Relaxed structures from a DFT study of interstitial Li at the C core of the basal 90° Shockley partial in SiC (P63mc)

They can include metastable forms and reference structures, such as a clean host or a free molecule. Learned potentials proposed many of the starting structures, and made any amorphous part.

The defect in the dipole's cell (C448LiSi448, charge +1), relaxed in r2SCAN:
897
Lattice="19.5527 -20.1928 -1.5565 17.7566 20.1928 1.5522 0 0 12.3107" pbc="T T T"
C 8.886 -5.513 -0.066
C 17.577 -17.965 -0.011
Si 19.366 -17.342 -0.007
C 19.453 -15.449 -0.008
Si 15.937 -14.795 -0.008
Si 21.24 -14.824 -0.009
C 15.968 -12.904 -0.008
C 21.281 -12.922 -0.01
Si 14.204 -12.276 -0.009
Si 19.509 -12.288 -0.009
Si 24.849 -12.309 -0.017
C 14.202 -10.401 -0.01
C 19.518 -10.396 -0.009
C 24.863 -10.399 -0.012
Si 12.427 -9.792 -0.011
Si 17.741 -9.766 -0.008
Si 23.081 -9.756 -0.009
Si 28.43 -9.76 -0.013
C 12.408 -7.914 -0.015
C 17.718 -7.873 -0.007
C 23.074 -7.846 -0.007
C 28.439 -7.832 -0.006
Si 8.879 -7.364 -0.036
Si 14.169 -7.285 -0.009
Si 19.489 -7.242 -0.007
Si 24.856 -7.199 -0.006
Si 30.231 -7.205 -0.014
C 14.126 -5.405 -0.005
C 19.435 -5.351 -0.005
C 24.827 -5.287 0
C 30.257 -5.289 -0.018
Si 10.638 -4.893 -0.017
Si 5.395 -4.821 -0.023
Si 15.874 -4.75 -0.003
Si 21.201 -4.707 -0.006
Si 32.077 -4.689 -0.009
Si 26.617 -4.619 0.034
C 10.643 -3.056 -0.005
C 5.473 -2.931 -0.026
C 15.772 -2.857 0.005
C 21.086 -2.812 -0.008
C 32.16 -2.784 -0.014
Si 13.991 -2.254 0.005
Si 3.774 -2.241 0.008
Si 19.269 -2.198 -0.004
Si 24.641 -2.117 0.015
Si 30.372 -2.108 -0.026
C 13.786 -0.364 0.034
C 19.06 -0.313 -0.002
C 36.008 -0.304 -0.003
C 26.562 -2.685 0.094
C 4.05 -0.348 0.073
Si 5.922 0.244 0.117
Si 11.997 0.235 0.072
Si 27.169 0.537 0.374
Si 9.382 0.226 1.165
C 8.03 -3.062 1.329
Si 8.008 -4.91 1.445
Si 25.078 0.534 1.407
C 8.963 2.096 1.417
C 20.229 -17.981 1.535
Si 22.035 -17.362 1.538
C 22.117 -15.467 1.532
C 16.804 -15.432 1.53
Si 23.915 -14.85 1.524
Si 18.581 -14.808 1.53
C 13.324 -12.882 1.531
C 18.621 -12.912 1.529
C 23.951 -12.94 1.524
Si 16.854 -12.282 1.529
Si 22.175 -12.295 1.528
C 11.546 -10.41 1.529
C 16.858 -10.398 1.53
C 22.189 -10.395 1.53
C 27.537 -10.409 1.525
Si 9.77 -9.811 1.526
Si 15.083 -9.778 1.53
Si 20.406 -9.762 1.531
Si 25.757 -9.754 1.528
C 9.761 -7.944 1.513
C 15.061 -7.893 1.528
C 20.389 -7.862 1.532
C 25.759 -7.833 1.532
Si 11.526 -7.328 1.53
Si 16.824 -7.258 1.532
Si 22.166 -7.226 1.532
Si 27.546 -7.188 1.537
C 6.241 -5.469 1.515
C 11.503 -5.458 1.535
C 16.771 -5.371 1.534
C 22.117 -5.331 1.534
C 27.554 -5.269 1.549
Si 13.242 -4.792 1.534
Si 18.528 -4.727 1.534
Si 23.891 -4.677 1.536
Si 29.382 -4.656 1.535
C 2.881 -2.874 1.542
C 13.166 -2.895 1.549
C 18.414 -2.833 1.537
C 23.774 -2.782 1.539
C 29.452 -2.759 1.536
Si 6.34 -2.368 1.515
Si 11.402 -2.325 1.518
Si 16.617 -2.217 1.542
Si 21.939 -2.176 1.535
Si 33.113 -2.174 1.53
C 21.694 -0.294 1.533
C 33.358 -0.281 1.503
Si 19.898 0.328 1.542
Si 35.157 0.336 1.527
Si 29.924 0.394 1.527
C 19.726 2.22 1.544
Si 5.175 2.797 1.545
Si 10.756 2.767 1.513
Si 16.164 2.828 1.546
Si 21.471 2.864 1.542
Si 31.856 2.894 1.547
C 5.246 4.696 1.538
C 10.687 4.661 1.533
C 16.07 4.716 1.544
C 21.396 4.749 1.547
C 31.919 4.78 1.546
Si 7.052 5.311 1.51
Si 12.471 5.322 1.54
Si 17.841 5.358 1.544
C 7.075 7.229 1.529
C 12.442 7.229 1.543
C 17.797 7.252 1.545
C 23.116 7.281 1.55
C 28.424 7.322 1.545
Si 10.652 7.857 1.54
Si 16.013 7.873 1.544
Si 21.34 7.885 1.546
C 10.655 9.772 1.544
C 16.004 9.766 1.546
C 21.325 9.763 1.544
C 26.641 9.775 1.541
Si 14.227 10.403 1.546
Si 19.554 10.394 1.545
Si 24.863 10.378 1.542
C 24.861 12.247 1.537
C 14.247 12.309 1.549
C 19.566 12.285 1.546
Si 16.035 12.929 1.549
Si 21.34 12.893 1.543
C 21.38 14.777 1.544
Si 27.659 -2.093 1.61
C 11.166 -0.403 1.617
C 1.34 -0.318 1.553
C 16.406 -0.33 1.557
Si 3.144 0.302 1.568
Si 14.603 0.295 1.572
C 3.35 2.192 1.553
C 14.39 2.184 1.55
C 30.081 2.288 1.561
C 24.91 2.386 1.554
Si 26.662 2.99 1.605
C 26.664 4.846 1.576
Si 23.147 5.402 1.554
Si 28.424 5.457 1.551
Si 26.649 7.913 1.551
C 16.091 14.823 1.551
Si 17.885 15.448 1.551
C 17.999 17.345 1.557
Si 16.25 17.994 1.554
C 28.154 -0.24 1.741
C 6.743 -0.533 1.761
C 8.264 -0.557 2.465
Si 8.706 -2.491 2.894
Si 8.877 -7.349 3.047
C 8.867 -5.48 3.021
Si 24.682 -2.121 3.047
C 24.41 -0.238 3.004
C 30.817 -0.249 3.018
Si 7.932 2.727 2.974
C 7.952 4.642 3.028
C 17.572 -17.964 3.068
Si 19.362 -17.341 3.072
C 19.45 -15.448 3.069
Si 15.947 -14.782 3.07
Si 21.237 -14.822 3.068
C 15.975 -12.897 3.07
C 21.28 -12.921 3.067
Si 14.206 -12.278 3.071
Si 19.508 -12.288 3.069
Si 24.851 -12.311 3.061
C 14.204 -10.403 3.069
C 19.518 -10.396 3.07
C 24.864 -10.4 3.066
Si 12.43 -9.797 3.067
Si 17.74 -9.768 3.07
Si 23.082 -9.757 3.068
Si 28.43 -9.759 3.067
C 12.415 -7.925 3.062
C 17.717 -7.874 3.071
C 23.074 -7.846 3.071
C 28.439 -7.831 3.077
Si 14.173 -7.287 3.066
Si 19.488 -7.243 3.071
Si 24.856 -7.2 3.071
Si 30.231 -7.205 3.078
C 14.132 -5.407 3.067
C 19.433 -5.353 3.074
C 24.83 -5.29 3.072
C 30.259 -5.289 3.087
Si 5.397 -4.83 3.066
Si 10.609 -4.839 3.055
Si 15.877 -4.749 3.073
Si 21.199 -4.709 3.073
Si 32.084 -4.697 3.077
Si 26.62 -4.621 3.078
C 5.485 -2.947 3.073
C 10.541 -2.918 3.062
C 15.774 -2.852 3.08
C 21.08 -2.817 3.073
C 32.179 -2.803 3.081
C 26.57 -2.689 3.081
Si 3.771 -2.252 3.082
Si 13.993 -2.251 3.086
Si 19.267 -2.2 3.077
Si 30.41 -2.112 3.073
C 3.966 -0.354 3.111
C 13.752 -0.359 3.137
C 19.05 -0.316 3.075
C 35.997 -0.302 3.078
Si 5.751 0.238 3.144
Si 0.498 0.321 3.095
Si 17.258 0.314 3.088
Si 22.555 0.359 3.052
Si 32.56 0.361 3.055
C 6.065 2.126 3.069
C 11.688 2.15 3.087
C 17.073 2.206 3.084
C 22.354 2.246 3.084
C 32.708 2.255 3.079
Si 13.48 2.812 3.091
Si 18.83 2.845 3.081
Si 24.071 2.928 3.104
Si 34.482 2.871 3.079
Si 29.275 2.998 3.096
C 13.384 4.696 3.082
C 18.741 4.731 3.083
C 24.029 4.8 3.103
C 29.298 4.851 3.086
Si 9.757 5.282 3.067
Si 15.165 5.346 3.084
Si 20.502 5.373 3.085
Si 25.782 5.443 3.11
Si 31.068 5.436 3.085
C 9.756 7.208 3.077
C 15.123 7.244 3.084
C 20.461 7.261 3.085
C 25.767 7.31 3.093
Si 7.975 7.865 3.072
Si 13.333 7.864 3.084
Si 18.682 7.878 3.084
Si 23.991 7.9 3.088
Si 29.308 7.917 3.085
C 13.329 9.768 3.085
C 18.669 9.765 3.084
C 23.979 9.768 3.082
Si 11.55 10.42 3.084
Si 16.895 10.399 3.085
Si 22.205 10.385 3.083
C 11.565 12.343 3.088
C 16.914 12.297 3.087
C 22.208 12.265 3.082
Si 18.693 12.916 3.086
Si 23.98 12.855 3.075
Si 13.363 12.951 3.087
C 18.747 14.806 3.089
C 13.408 14.851 3.088
Si 20.529 15.423 3.086
Si 15.217 15.467 3.09
C 15.324 17.365 3.091
Si 18.903 17.978 3.096
Li 10.085 -0.856 3.219
Si 11.97 0.297 3.164
C 27.525 2.376 3.151
Si 27.874 0.564 3.446
Si 8.282 0.243 4.336
C 8.026 -3.037 4.516
Si 29.968 0.54 4.475
C 8.788 2.087 4.507
C 20.228 -17.979 4.609
Si 22.032 -17.359 4.613
C 22.116 -15.465 4.606
C 16.802 -15.434 4.609
Si 18.581 -14.81 4.609
Si 23.915 -14.849 4.599
C 13.32 -12.889 4.61
C 18.621 -12.913 4.608
C 23.951 -12.939 4.599
Si 16.854 -12.282 4.609
Si 22.175 -12.295 4.605
C 11.547 -10.41 4.606
C 16.857 -10.397 4.609
C 22.188 -10.395 4.607
C 27.536 -10.41 4.602
Si 9.771 -9.812 4.601
Si 15.083 -9.776 4.608
Si 20.407 -9.761 4.608
Si 25.757 -9.754 4.606
C 9.762 -7.946 4.586
C 15.06 -7.89 4.607
C 20.391 -7.86 4.61
C 25.758 -7.831 4.61
Si 11.525 -7.326 4.592
Si 16.823 -7.258 4.609
Si 22.168 -7.223 4.61
Si 27.541 -7.178 4.616
C 6.243 -5.474 4.601
C 11.503 -5.453 4.585
C 16.77 -5.371 4.612
C 22.124 -5.326 4.611
C 27.532 -5.245 4.628
Si 8.003 -4.898 4.569
Si 13.252 -4.806 4.606
Si 18.527 -4.728 4.613
Si 23.902 -4.67 4.61
Si 29.336 -4.605 4.612
C 2.884 -2.868 4.624
C 13.19 -2.92 4.613
C 18.413 -2.834 4.616
C 23.808 -2.767 4.602
C 29.334 -2.631 4.608
Si 6.35 -2.312 4.618
Si 16.618 -2.218 4.621
Si 21.951 -2.174 4.606
Si 33.124 -2.174 4.612
C 1.355 -0.319 4.643
C 16.419 -0.33 4.629
C 21.694 -0.294 4.583
C 33.358 -0.282 4.61
Si 19.896 0.328 4.605
Si 35.155 0.337 4.62
Si 25.118 0.386 4.603
C 3.364 2.187 4.637
C 14.405 2.186 4.627
C 19.721 2.22 4.62
C 24.957 2.284 4.635
C 30.139 2.39 4.624
Si 10.69 2.692 4.606
Si 5.195 2.783 4.631
Si 16.172 2.831 4.625
Si 21.464 2.864 4.62
Si 31.889 2.936 4.62
C 10.655 4.619 4.612
C 5.253 4.686 4.617
C 16.075 4.717 4.622
C 21.393 4.75 4.624
C 31.939 4.809 4.622
Si 7.059 5.297 4.591
Si 12.455 5.302 4.62
Si 17.844 5.359 4.623
Si 23.14 5.415 4.63
Si 28.424 5.446 4.634
C 7.078 7.221 4.607
C 12.434 7.217 4.62
C 17.799 7.252 4.623
C 23.112 7.289 4.627
C 28.424 7.316 4.626
Si 10.65 7.857 4.617
Si 16.014 7.874 4.623
Si 21.337 7.888 4.624
Si 26.649 7.911 4.629
C 10.655 9.773 4.621
C 16.005 9.766 4.624
C 21.323 9.764 4.623
C 26.64 9.773 4.619
Si 14.227 10.406 4.623
Si 19.552 10.394 4.624
Si 24.864 10.379 4.62
C 14.247 12.311 4.625
C 19.565 12.284 4.625
C 24.861 12.251 4.614
Si 16.036 12.93 4.626
Si 21.338 12.892 4.622
C 16.09 14.824 4.628
C 21.379 14.775 4.623
Si 17.885 15.449 4.628
C 17.998 17.348 4.634
Si 16.247 17.994 4.632
Si 11.435 -2.388 4.656
Si 27.378 -2.065 4.676
C 6.572 -0.412 4.696
Si 3.171 0.297 4.67
Si 14.625 0.296 4.653
Si 26.668 2.972 4.678
C 26.661 4.833 4.652
C 11.071 -0.535 4.848
C 26.893 -0.233 4.802
C 9.484 -0.557 5.499
Si 8.968 -2.397 5.971
C 17.577 -17.965 6.144
Si 19.366 -17.342 6.149
C 19.453 -15.449 6.147
Si 15.937 -14.795 6.147
Si 21.24 -14.823 6.147
C 15.968 -12.904 6.147
C 21.281 -12.922 6.145
Si 14.204 -12.276 6.147
Si 19.509 -12.288 6.146
Si 24.85 -12.309 6.138
C 14.202 -10.401 6.146
C 19.518 -10.396 6.147
C 24.863 -10.399 6.144
Si 12.427 -9.792 6.144
Si 17.741 -9.766 6.147
Si 23.081 -9.756 6.146
Si 28.43 -9.76 6.142
C 12.408 -7.915 6.139
C 17.718 -7.873 6.148
C 23.073 -7.845 6.149
C 28.439 -7.832 6.149
Si 8.879 -7.364 6.125
Si 14.17 -7.285 6.147
Si 19.489 -7.242 6.149
Si 24.856 -7.199 6.15
Si 30.231 -7.205 6.141
C 8.885 -5.512 6.098
C 14.128 -5.406 6.15
C 30.257 -5.289 6.137
Si 10.639 -4.896 6.144
Si 5.396 -4.821 6.139
Si 21.201 -4.707 6.15
Si 32.077 -4.689 6.146
C 5.476 -2.932 6.143
C 21.086 -2.812 6.148
C 32.16 -2.784 6.141
Si 30.372 -2.108 6.129
C 24.233 -0.262 6.107
C 30.64 -0.216 6.082
Si 22.491 0.35 6.133
Si 32.493 0.371 6.127
C 11.693 2.122 6.145
Si 7.945 2.732 6.099
C 7.955 4.647 6.129
Si 9.757 5.286 6.148
Si 7.975 7.864 6.149
C 19.435 -5.351 6.151
C 24.827 -5.287 6.155
Si 15.875 -4.75 6.152
Si 26.616 -4.619 6.189
C 10.647 -3.061 6.156
C 15.775 -2.857 6.159
C 26.562 -2.685 6.25
Si 13.996 -2.253 6.165
Si 3.776 -2.241 6.171
Si 19.269 -2.199 6.154
Si 24.641 -2.117 6.17
C 13.794 -0.364 6.185
C 4.046 -0.348 6.231
C 19.06 -0.313 6.157
C 36.008 -0.304 6.152
Si 12.008 0.238 6.243
Si 0.493 0.322 6.17
Si 17.252 0.312 6.172
C 6.095 2.138 6.186
C 17.071 2.204 6.166
C 22.345 2.245 6.155
C 32.696 2.256 6.158
C 27.513 2.353 6.23
Si 13.472 2.801 6.157
Si 18.829 2.842 6.162
Si 24.065 2.933 6.158
Si 29.267 2.946 6.178
Si 34.478 2.868 6.161
C 13.383 4.69 6.158
C 18.741 4.729 6.162
C 24.027 4.802 6.162
C 29.292 4.82 6.171
Si 15.163 5.342 6.159
Si 20.502 5.372 6.164
Si 25.781 5.441 6.184
Si 31.061 5.424 6.163
C 9.757 7.21 6.154
C 15.122 7.241 6.16
C 20.461 7.26 6.164
C 25.767 7.309 6.17
Si 13.333 7.862 6.159
Si 18.682 7.878 6.163
Si 23.991 7.9 6.166
Si 29.308 7.918 6.162
C 13.331 9.765 6.161
C 18.669 9.764 6.163
C 23.98 9.767 6.16
Si 11.552 10.415 6.161
Si 16.895 10.399 6.163
Si 22.206 10.384 6.161
C 11.571 12.331 6.165
C 16.914 12.297 6.165
C 22.209 12.264 6.16
Si 13.365 12.949 6.167
Si 18.693 12.916 6.164
Si 23.981 12.853 6.156
C 13.414 14.847 6.17
C 18.747 14.807 6.166
Si 20.53 15.426 6.166
Si 15.22 15.466 6.168
C 15.331 17.364 6.172
Si 18.904 17.978 6.177
Si 5.914 0.243 6.289
Si 27.169 0.537 6.529
Si 9.406 0.209 7.364
C 8.066 -3.03 7.516
Si 8.022 -4.883 7.616
Si 25.079 0.534 7.562
C 8.968 2.095 7.568
C 20.229 -17.981 7.691
Si 22.035 -17.362 7.694
C 22.117 -15.466 7.687
C 16.804 -15.432 7.685
Si 18.581 -14.808 7.685
Si 23.915 -14.85 7.68
C 13.324 -12.882 7.686
C 18.621 -12.912 7.685
C 23.951 -12.94 7.679
Si 16.854 -12.282 7.685
Si 22.175 -12.295 7.683
C 11.547 -10.411 7.684
C 16.857 -10.398 7.685
C 22.188 -10.395 7.685
C 27.537 -10.409 7.68
Si 9.77 -9.812 7.682
Si 15.082 -9.778 7.685
Si 20.406 -9.762 7.686
Si 25.757 -9.754 7.683
C 9.762 -7.946 7.67
C 15.06 -7.893 7.684
C 20.389 -7.862 7.688
C 25.759 -7.833 7.687
Si 11.527 -7.33 7.685
Si 16.823 -7.258 7.687
Si 22.165 -7.226 7.688
Si 27.546 -7.188 7.693
C 6.251 -5.46 7.673
C 11.506 -5.465 7.689
C 16.77 -5.371 7.69
C 22.117 -5.331 7.69
C 27.554 -5.269 7.705
Si 13.24 -4.79 7.688
Si 18.527 -4.727 7.69
Si 23.891 -4.677 7.692
Si 29.382 -4.656 7.691
C 2.88 -2.873 7.7
C 13.165 -2.895 7.699
C 18.412 -2.833 7.693
C 23.774 -2.782 7.694
C 29.452 -2.759 7.691
Si 6.363 -2.362 7.683
Si 11.396 -2.312 7.691
Si 16.613 -2.217 7.701
Si 21.939 -2.176 7.691
Si 33.113 -2.173 7.685
C 11.154 -0.421 7.75
C 1.339 -0.318 7.709
C 16.395 -0.331 7.717
C 21.694 -0.294 7.689
C 33.358 -0.281 7.659
Si 3.143 0.302 7.727
Si 14.579 0.287 7.744
Si 19.897 0.328 7.7
Si 35.157 0.336 7.682
Si 29.924 0.394 7.682
C 3.35 2.193 7.709
C 14.384 2.178 7.708
C 19.726 2.22 7.7
C 30.081 2.288 7.716
C 24.91 2.386 7.71
Si 5.175 2.798 7.703
Si 10.753 2.762 7.674
Si 16.158 2.824 7.704
Si 21.471 2.864 7.698
Si 31.856 2.894 7.702
C 5.246 4.697 7.693
C 10.687 4.66 7.688
C 16.068 4.713 7.7
C 21.395 4.749 7.703
C 26.664 4.846 7.732
C 31.919 4.78 7.701
Si 7.052 5.311 7.668
Si 12.47 5.319 7.697
Si 17.839 5.356 7.7
Si 23.146 5.402 7.709
Si 28.425 5.457 7.706
C 7.075 7.23 7.685
C 12.442 7.227 7.698
C 17.796 7.25 7.701
C 23.116 7.281 7.705
C 28.424 7.322 7.701
Si 10.653 7.856 7.696
Si 16.012 7.871 7.701
Si 21.34 7.885 7.703
Si 26.649 7.913 7.706
C 10.655 9.772 7.699
C 16.004 9.765 7.702
C 21.325 9.763 7.701
C 26.641 9.775 7.696
Si 14.226 10.403 7.702
Si 19.554 10.394 7.701
Si 24.863 10.378 7.698
C 24.861 12.247 7.693
C 14.248 12.308 7.704
C 19.566 12.285 7.702
Si 16.035 12.929 7.704
Si 21.34 12.894 7.7
C 16.091 14.823 7.707
C 21.381 14.777 7.701
Si 17.885 15.448 7.707
C 17.999 17.345 7.713
Si 16.25 17.994 7.71
Si 27.659 -2.093 7.766
Si 26.662 2.99 7.76
C 6.74 -0.526 7.916
C 28.154 -0.24 7.896
C 8.274 -0.53 8.624
Si 8.803 -2.361 9.059
Si 7.937 2.722 9.13
C 17.572 -17.964 9.224
Si 19.362 -17.341 9.227
C 19.45 -15.448 9.225
Si 15.947 -14.782 9.225
Si 21.237 -14.822 9.224
C 15.975 -12.897 9.225
C 21.28 -12.921 9.222
Si 14.206 -12.278 9.226
Si 19.508 -12.288 9.224
Si 24.852 -12.311 9.216
C 14.204 -10.404 9.225
C 19.518 -10.396 9.225
C 24.864 -10.4 9.222
Si 12.43 -9.797 9.223
Si 17.739 -9.767 9.225
Si 23.082 -9.757 9.224
Si 28.43 -9.759 9.222
C 12.416 -7.926 9.218
C 17.717 -7.874 9.226
C 23.074 -7.846 9.226
C 28.439 -7.831 9.232
Si 8.878 -7.346 9.203
Si 14.171 -7.285 9.222
Si 19.487 -7.243 9.227
Si 24.856 -7.2 9.226
Si 30.231 -7.205 9.233
C 8.874 -5.482 9.176
C 14.13 -5.406 9.223
C 19.432 -5.353 9.229
C 24.83 -5.29 9.227
C 30.259 -5.289 9.242
Si 5.4 -4.823 9.222
Si 10.614 -4.835 9.208
Si 15.873 -4.747 9.229
Si 21.198 -4.709 9.228
Si 32.084 -4.697 9.232
Si 26.62 -4.621 9.234
C 5.489 -2.944 9.228
C 10.57 -2.937 9.216
C 15.768 -2.853 9.236
C 21.079 -2.817 9.229
C 32.179 -2.803 9.237
C 26.57 -2.689 9.237
Si 3.776 -2.25 9.237
Si 13.981 -2.248 9.244
Si 19.265 -2.2 9.233
Si 24.682 -2.121 9.203
Si 30.409 -2.112 9.228
C 19.047 -0.316 9.231
C 35.997 -0.302 9.233
C 24.41 -0.238 9.159
C 30.817 -0.249 9.173
Si 17.251 0.312 9.245
Si 22.556 0.359 9.207
Si 32.56 0.361 9.21
C 6.066 2.129 9.225
C 11.662 2.12 9.244
C 17.071 2.204 9.24
C 22.354 2.246 9.239
C 32.708 2.255 9.235
Si 13.456 2.786 9.248
Si 18.828 2.844 9.237
Si 34.482 2.871 9.234
C 7.952 4.641 9.183
C 13.377 4.681 9.238
C 18.74 4.73 9.238
C 29.298 4.851 9.241
Si 9.757 5.282 9.222
Si 15.158 5.337 9.24
Si 20.501 5.373 9.24
Si 31.068 5.436 9.24
C 9.756 7.208 9.233
C 15.12 7.239 9.239
C 20.461 7.261 9.241
C 25.768 7.31 9.249
Si 7.975 7.865 9.227
Si 13.332 7.862 9.239
Si 18.681 7.878 9.239
Si 23.992 7.901 9.244
Si 29.309 7.917 9.24
C 13.329 9.767 9.241
C 18.669 9.764 9.24
C 23.98 9.768 9.238
Si 11.55 10.42 9.239
Si 16.895 10.399 9.24
Si 22.207 10.387 9.239
C 11.565 12.343 9.243
C 16.914 12.297 9.242
C 22.212 12.268 9.238
Si 18.694 12.916 9.242
Si 23.984 12.862 9.231
Si 13.362 12.951 9.242
C 18.747 14.806 9.244
C 13.408 14.851 9.243
Si 20.53 15.424 9.243
Si 15.216 15.467 9.245
C 15.324 17.365 9.246
C 3.968 -0.352 9.268
C 13.699 -0.366 9.298
Si 5.758 0.24 9.303
Si 11.824 0.223 9.346
Si 0.497 0.321 9.251
C 27.525 2.377 9.307
Si 24.071 2.928 9.259
Si 29.275 2.998 9.251
C 24.029 4.8 9.259
Si 25.782 5.443 9.265
Si 18.902 17.978 9.253
Si 27.874 0.564 9.601
Si 8.332 0.215 10.446
C 8.051 -3.01 10.648
Si 29.968 0.54 10.631
C 9.763 -7.948 10.74
Si 11.525 -7.326 10.747
C 11.503 -5.458 10.742
Si 8.013 -4.875 10.71
C 21.695 -0.294 10.737
C 8.793 2.08 10.66
Si 7.059 5.297 10.745
C 20.228 -17.979 10.765
Si 22.032 -17.359 10.768
C 22.116 -15.465 10.761
C 16.802 -15.434 10.764
Si 18.581 -14.81 10.765
Si 23.915 -14.849 10.754
C 13.321 -12.889 10.765
C 18.62 -12.913 10.764
C 23.951 -12.939 10.755
Si 16.854 -12.281 10.765
Si 22.175 -12.295 10.76
C 11.548 -10.411 10.762
C 16.857 -10.397 10.765
C 22.188 -10.395 10.762
C 27.536 -10.41 10.758
Si 9.771 -9.813 10.756
Si 15.082 -9.776 10.763
Si 20.407 -9.761 10.764
Si 25.757 -9.753 10.761
C 15.059 -7.89 10.763
C 20.391 -7.86 10.765
C 25.758 -7.831 10.766
Si 16.822 -7.257 10.765
Si 22.168 -7.224 10.765
Si 27.541 -7.178 10.771
C 6.251 -5.465 10.754
C 16.769 -5.371 10.768
C 22.123 -5.326 10.766
C 27.532 -5.245 10.784
Si 13.246 -4.8 10.762
Si 18.525 -4.727 10.768
Si 23.902 -4.67 10.765
Si 29.336 -4.605 10.767
C 2.882 -2.868 10.776
C 13.178 -2.917 10.773
C 18.41 -2.834 10.771
C 23.808 -2.767 10.757
C 29.334 -2.631 10.763
Si 11.413 -2.367 10.784
Si 6.367 -2.303 10.762
Si 16.613 -2.217 10.775
Si 21.951 -2.174 10.761
Si 33.123 -2.174 10.767
Si 27.378 -2.065 10.832
C 6.591 -0.406 10.843
C 1.355 -0.318 10.799
C 16.406 -0.331 10.782
C 33.358 -0.282 10.765
Si 3.172 0.298 10.823
Si 14.6 0.289 10.797
Si 19.897 0.328 10.759
Si 35.155 0.337 10.775
Si 25.119 0.386 10.758
C 3.364 2.187 10.792
C 14.399 2.181 10.781
C 19.721 2.22 10.774
C 24.957 2.284 10.791
C 30.139 2.39 10.78
Si 10.682 2.689 10.754
Si 5.196 2.783 10.784
Si 16.165 2.827 10.778
Si 21.464 2.864 10.775
Si 31.889 2.936 10.776
Si 26.668 2.972 10.834
C 10.654 4.619 10.768
C 5.253 4.686 10.773
C 16.072 4.714 10.777
C 21.393 4.75 10.779
C 26.661 4.833 10.807
C 31.939 4.809 10.777
Si 12.452 5.299 10.773
Si 17.841 5.357 10.777
Si 23.14 5.415 10.785
Si 28.424 5.446 10.789
C 7.078 7.221 10.762
C 12.434 7.216 10.775
C 17.797 7.251 10.778
C 23.112 7.289 10.782
C 28.424 7.315 10.781
Si 10.651 7.857 10.772
Si 16.013 7.871 10.777
Si 21.337 7.888 10.779
Si 26.649 7.911 10.784
C 10.655 9.772 10.776
C 16.004 9.765 10.778
C 21.324 9.765 10.778
C 26.641 9.772 10.774
Si 14.227 10.405 10.778
Si 19.553 10.395 10.779
Si 24.865 10.38 10.775
C 14.247 12.311 10.781
C 19.566 12.285 10.78
C 24.863 12.252 10.769
Si 16.035 12.93 10.781
Si 21.34 12.894 10.778
C 16.09 14.824 10.783
C 21.382 14.776 10.779
Si 17.884 15.45 10.784
C 17.997 17.348 10.79
Si 16.246 17.994 10.787
C 11.025 -0.537 11.002
C 26.893 -0.233 10.957
C 9.482 -0.555 11.668
Si 8.964 -2.393 12.119
C 30.64 -0.216 12.238
Si 7.945 2.73 12.244
C 24.233 -0.262 12.262
Si 0.493 0.322 12.325
Si 17.252 0.313 12.32
Si 22.491 0.35 12.287
Si 32.493 0.371 12.283
C 6.096 2.138 12.341
C 11.69 2.121 12.3
C 17.071 2.205 12.319
C 22.345 2.245 12.31
C 32.696 2.256 12.313
Si 13.471 2.8 12.309
Si 18.829 2.842 12.316
Si 24.065 2.933 12.313
Si 29.267 2.946 12.334
Si 34.478 2.868 12.316
C 7.956 4.646 12.283
C 13.382 4.69 12.313
C 18.741 4.729 12.317
C 24.027 4.802 12.317
C 29.292 4.82 12.327
Si 9.757 5.287 12.301
Si 15.162 5.342 12.314
Si 20.502 5.372 12.318
Si 25.781 5.441 12.339
Si 31.061 5.424 12.318
C 9.757 7.211 12.31
C 15.122 7.241 12.316
C 20.461 7.261 12.318
C 25.767 7.309 12.325
Si 7.975 7.865 12.304
Si 13.333 7.862 12.313
Si 18.682 7.878 12.317
Si 23.991 7.9 12.321
Si 29.309 7.918 12.318
C 13.331 9.765 12.316
C 18.669 9.764 12.317
C 23.98 9.768 12.314
Si 11.552 10.415 12.316
Si 16.895 10.399 12.317
Si 22.207 10.386 12.316
C 11.571 12.331 12.321
C 16.914 12.297 12.319
C 22.212 12.267 12.315
Si 13.365 12.949 12.322
Si 18.694 12.917 12.319
Si 23.985 12.86 12.31
C 13.413 14.847 12.325
C 18.747 14.807 12.321
Si 20.53 15.427 12.319
Si 15.219 15.466 12.324
C 15.33 17.364 12.327
Si 18.904 17.979 12.331
C 27.513 2.353 12.385
